- ordered In₀.₅Ga₀.₅AlSe₃ (#146), biaxially strained by +1.2% in the (0001) plane: optB88-vdW E_strained − E_unstrained 2.617 meV per atom, average in-plane stress (σ_xx + σ_yy)/2 (tensile > 0) 1.557 GPa
- Mg₃SeTe₂ (#44), biaxially strained by +2.25% in the (010) plane: LDA E_strained − E_unstrained 5.834 meV per atom, average in-plane stress (σ_xx + σ_yy)/2 (tensile > 0) 1.497 GPa
- ordered W₀.₅Mo₀.₅S₂, 2D sheet, in-plane strain: +1%, biaxial: Stillinger-Weber (force field) E_strained − E_unstrained 2.471 meV per atom, mean normal membrane stress (tension positive) 1.370 N/m
- AgAu2 (Cmcm), +1% biaxial strain in the (001) plane: PET-MAD-S 1.6 (machine-learned potential) E_strained − E_unstrained 0.892 meV per atom, average in-plane stress (σ_xx + σ_yy)/2 (tensile > 0) 0.764 GPa